Calculated properties

Task: estimate the PBEsol result for TiIr8 (I4/mmm) (remark: without LO-TO splitting).
Answer: highest Γ-point phonon frequency 277 cm^-1

Task: estimate the r2SCAN result for the (10-10) face of yttrium silver aluminum germanide (YAgAl$_4$Ge$_2$) (R-3m, No. 166) (3.6 Å thick).
Answer: nearest-neighbor distance averaged over all atoms 2.568 Å, film thickness t from the outermost nuclear positions 4.610 Å and minimum nearest-neighbour distance 2.437 Å

Task: estimate the HSE06 result for platinum bismuth antimonide (Pt$_2$BiSb) (P-6m2, No. 187).
Answer: D(E) averaged from about 0.4 eV below to about 0.4 eV above E$_F$ 0.430 states/eV per atom

Task: estimate the PET-OMat-S (machine-learned potential) result for calcium manganese ruthenium germanide (CaMnRuGe$_2$) (I-4m2, No. 119).
Answer: formation energy -0.44 eV per atom

Q: What does r2SCAN give for calcium bismuth hafnium oxide (CaBi$_2$HfO$_6$) (R3, No. 146)?
A: The length of lattice vector a is 5.902 Å and the c lattice constant is 14.81 Å.

Task: estimate the MACE-MPA-0 (machine-learned potential) result for La2Cu4AsP3 (Amm2).
Answer: Voigt–Reuss–Hill shear modulus 36.71 GPa, modulus of elasticity (Hill average) 96.90 GPa, max. Γ phonon freq. (computed cell) 270.0 cm^-1, mixing energy relative to LaCu$_2$P$_2$ and LaCu$_2$As$_2$ in the I4/mmm structure -2.395 meV/atom, ν (Hill average) 0.320 and polycrystalline longitudinal elastic wave velocity v$_l$ 4.563 km/s

Task: estimate the LAK result for CoFePd3Ni3 (P4mm).
Answer: D(E) averaged from about 0.4 eV below to about 0.4 eV above E$_F$ 1.007 states/eV per atom, spin polarization near the Fermi level -73.98 % and maximum local spin moment 3.447 μB

Q: What does SevenNet-l3i5+D3(BJ) (machine-learned potential) give for a W-on-Si substitution (W$_{\mathrm{Si}}$) in orthorhombic SiSe$_2$ (Ibam, No. 72) (1 in every 16 substituted)?
A: The energy of substitution is 1.27 eV.

Q: What does HSE06 give for the (110) surface of RuIr3 (P4/mmm) (5.7 Å film)?
A: The electron work function is 5.27 eV.

Task: estimate the PBEsol result for the (010) surface of CaWO4 (P2/c) (5.8 Å film).
Answer: E$_{surf}$ 0.30 J m⁻²

Q: What does r2SCAN give for the (10-10) face of zirconium osmium arsenide (ZrOsAs) (P-62m, No. 189) (5.7 Å thick)?
A: The nearest-neighbor distance averaged over all atoms is 2.541 Å, the film thickness t from the outermost nuclear positions is 4.299 Å and the minimum nearest-neighbour distance is 2.449 Å.

Q: What does HSE12s give for the (010) surface of Pd4BiAs3 (Imm2) (12.0 Å film) (remark: doubtful: it includes the strain energy of another functional's geometry)?
A: The E$_{surf}$ is 0.92 J m⁻².